Calculated properties

r2SCAN on r2SCAN+rVV10 geometries gives one CO molecule in SiO2 with an amorphous structure (single-cell bottleneck, ring: 7 Si + 7 O, centre to nearest atom of unperturbed glass: 2.22 Å, shortest contact: O–O 2.55 Å) (remark: not checked against measurements; a learned potential made the glass) a percolation barrier for permeation through the glass, measured from the free gas of 0.91 eV and a percolation barrier for diffusion through the glass, measured from the deepest site of 0.94 eV.